## Sr2HfSnO6 (Fm-3m), at 2 GPa
r²SCAN results
average electron effective mass: 0.36 mₑ

## CdInAlO4 (Imma), (001)-plane biaxial strain: +3%
LDA results
average electron effective mass: 0.19 mₑ

## Ba2SrZrTi2O9 (Cmmm)
PBE+rVV10L results
average electron effective mass: 0.66 mₑ

## YInGa4Al2N8 (Pm), +2.4% axial strain in the [100] direction
GLLB-SC results
average electron effective mass: 0.22 mₑ

## Al2SeS (Pmn21)
LDA results
remark: doubtful
average electron effective mass: 0.91 mₑ

## Al3PAsSb (Cm)
GGA-PBEsol results
average electron effective mass: 0.32 mₑ

## jadeite (NaAlSi2O6) (C2/c), (001)-plane biaxial strain: +0.75%
mBJ results
average electron effective mass: 0.49 mₑ

## In3GaP4 (Cm), -0.75% biaxial strain in the (001) plane
r²SCAN results
average electron effective mass: 0.09 mₑ